Computed values

Formula & Symmetry & System & Theory & Remark & Result \\
\hline
amorphous In-Ga-Zn oxide (In:Ga:Zn = 10:1:1) & - & In atom (bonded to 6 O; 3.75 Å from the defect) at an O vacancy (charge +2; the missing O was bonded to 3 In and 1 Zn; nearest metals In at 2.0 Å, Zn at 2.2 Å, In at 2.2 Å, In at 2.9 Å and Zn at 3.1 Å) & r²SCAN & such values missed their lab check, which had only other elements; a learned potential made the glass; includes a lasting rearrangement of the glass & ¹¹⁵In quadrupole coupling C_Q (eQV_zz/h) -423 MHz; asymmetry parameter η of the electric field gradient tensor 0.38 \\
amorphous indium-gallium oxide (1:5 In:Ga) & - & O atom (bonded to 3 Ga; to 4 Ga without the defect; 2.21 Å from the defect) at an O vacancy holding one H (charge +1; as H on metal; the missing O was bonded to 3 Ga; nearest metals Ga at 1.9 Å, Ga at 2.2 Å, Ga at 2.5 Å, Ga at 3.4 Å and Ga at 3.4 Å) & HSE06 on r2SCAN geometries & such values missed their lab check; a learned potential made the glass; includes a lasting rearrangement of the glass & ¹⁷O quadrupolar coupling constant C_Q 5.49 MHz \\
SiC & F$\bar{4}$3m, cubic & vacant Si site at the Si-core 90° Shockley partial dislocation, Burgers vector 1/6⟨112⟩, line along ⟨110⟩, glide plane (111), core structure: glide set, with the double-period reconstruction, one defect per 12.3 Å of line & r²SCAN & not checked against measurements; a neighbour fills the vacancy at the core or in the bulk & core-site defect level (+2/+1) above bulk E$_v$ 0.79 eV; core-site defect level (+1/0) above bulk E$_v$ 1.23 eV \\
P diffusion along the (10-13)[1-210] symmetric tilt grain boundary in hcp Ru & - & - & r²SCAN & this method missed its lab check & E$_m$ of the substitutional P–Ru vacancy pair along [1$\bar{2}$10] 1.89 eV; E$_m$ of the substitutional P–Ru vacancy pair along [30$\bar{3}$$\bar{2}$] 2.82 eV; migration activation energy E$_m$ of interstitial(cy) P parallel to [1$\bar{2}$10] 2.55 eV; migration activation energy E$_m$ of interstitial(cy) P parallel to [30$\bar{3}$$\bar{2}$] 3.76 eV \\
silanol-terminated SiO$_2$ (α-cristobalite, (101) face) with 4.9 single ≡Si–OH sites per nm² & - & C atom (in a molecule with no bond to the surface; bonded to 3 H and Si) of intact adsorbed SiHMe(OEt)2, coverage 0.61 × 10¹⁴ cm⁻² & PBEsol ΔSCF on r2SCAN+rVV10 geometries & its lab check passed, but had no case like this & binding energy E$_b$ of the carbon 1s level with respect to the vacuum level of the surface without adsorbates (calibrated to one measured line) 290.21 eV \\
H$_2$ adsorbed on the Rh(111) surface precovered with 11.9 × 10^14 F atoms/cm² & - & simulation cell of 1.01 nm² in the surface plane & r2SCAN+rVV10//rev-vdW-DF2 & the slab's lower magnetic state isn't used; a rough estimate, and no saddle & barrier to passage of the molecule through the surface layer, measured from the gas phase 0.13 eV \\
wurtzite ZnO & P63mc & Mo on Zn's site, charge +3, spin 1/2, about Cs symmetry, nucleus: O with 4 Zn at 1.94 to 1.98 Å, 4.02 Å from the atom with the most spin, mean of 2 alike & r2SCAN on HSE06 geometries & the sign means little, as η is near 1 & eQV_zz/h at the ¹⁷O nucleus -0.32 MHz \\
RuAl & Pm$\bar{3}$m, cubic & Bi impurity, chemical-potential range limited by precipitation of the pure elements or by vacancies forming spontaneously, without other compounds as competing phases & PBEsol on r2SCAN geometries & the same calculation in r2SCAN missed its lab check; may not be converged with the cell's size; this route is in doubt & equilibrium activation energy for diffusion by the Ru vacancy mechanism, relative to its most stable site (Ru-rich limit) 5.14 eV; activation energy for Ru-vacancy-mediated diffusion at equilibrium under Al-rich conditions, referenced to the most stable site 2.77 eV \\
Si$_{0.5}$Ge$_{0.5}$(100)-(2×1):Cl with one Cl per dimer atom & - & I atom (bonded to Ge of the surface) of reacted SiH2I2 (split into ClH2ISi (with Cl from the slab, with no bond to the surface) and I (on Ge)), coverage 0.82 × 10¹⁴ cm⁻² & r2SCAN+rVV10 & one random arrangement of the alloy; other products may be lower & I–Ge bond length to the surface 2.52 angstrom; vertical distance above the highest heavy atom of the adsorbate-free surface 0.3 angstrom \\
atomic H on the Al-terminated θ-CuAl2(001) surface & - & H at its most stable site, 1.4 atoms/nm² & rev-vdW-DF2 & - & H vibrational frequency (lowest of three modes, frozen lattice) 359 cm^-1; intermediate frequency among the three frozen-host vibrational modes of the hydrogen atom 454 cm^-1; H vib. freq. (fixed host, max. of 3 modes) 1699 cm^-1 \\
hydroxyl-covered hexagonal La$_2$O$_3$(0001) bearing 10.0 OH groups per square nanometer & - & surface O atom (bonded to H and 2 La, and to Hf of the adsorbate; 0.2 Å above the adsorbate-free surface's top heavy atom) beside the adsorbed product of the step O-Hf(NEtMe)3* + H2O → O-Hf(NEtMe)2(OH)* + HNEtMe (earlier: Hf(NEtMe)4 binds at O-H and loses NEtMe as HNEtMe), coverage 0.83 × 10¹⁴ cm⁻² & r2SCAN ΔSCF on r2SCAN+rVV10 geometries & its lab check passed, but had no case like this; one of several forms of this termination; the surface is metastable, as it has a lower form; the substrate's O line converged slowly; the product may have lower forms; a little less sure, as it converged slowly & oxygen 1s core-electron binding energy shift (ΔCEBE) from the same level in the substrate 3.02 eV; ΔBE_final(O 1s) vs. substrate peak 1.33 eV \\
vacant O site near the interface of orthorhombic-phase HfO$_2$(100) on amorphous SiO$_2$ & - & 5.7 Å into the amorphous SiO2 from interface 1, at a site bonded to 2 Si, Fermi level at the VBM of orthorhombic HfO2, against O2 molecules & HSE & one site in one model; includes a wider rearrangement of the stack; not converged with the cell's size; not checked against measurements & defect formation energy in charge state -1 10.98 eV; defect formation energy in charge state -2 15.92 eV \\
monoclinic HfO2 & P21/c & Sc on Hf's site next to interstitial H, charge 0, atom: Sc with 7 O at 2.10 to 2.21 Å and 1 H at 2.23 Å, part of the defect & PBEsol ΔSCF on r2SCAN geometries & such values missed their lab check, which had only other elements & Sc 2p BE shift referenced to the scandium-on-hafnium defect with charge -1 0.32 eV \\
Ca/Si co-substituted Al$_{0.67}$Sc$_{0.33}$N in the layered hexagonal phase, kept flat, with cation-site fractions of 8.33% and 8.33%, respectively & - & σ = 0, single SQS configuration, Al$_{24}$Sc$_{16}$Si$_4$Ca$_4$N$_{48}$ & HSE06 on r2SCAN+rVV10 geometries & not checked against measurements & energy difference from the wurtzite phase, E − E$_{wurtzite}$ 109.8 meV per formula unit \\
β-Si3N4(0001) with 6.0 NH2 and 6.0 NH per nm² & - & band of the bend of NH bonded to two Si (2 modes per cell) at the reacting site before the step N-H* + Si(nPr)Cl3 → N-Si(nPr)Cl2* + HCl, 1.5 nm² cell & r2SCAN+rVV10 & not checked against measurements & IR intensity per cell with the field normal to the surface 24 km/mol \\
the first transition state in the aqueous cleavage of the In-P bond of In(OH)2(H2O)-PH2 (a cluster model of InP) by HF & - & 2 further explicit waters, etchant at 1 mol/L, a path on which the metal first binds the new group; at this point: H transfer & B3LYP-D4/C-PCM & - & distance between the central In and the leaving P 2.541 angstrom; imaginary frequency magnitude 719 cm^-1 \\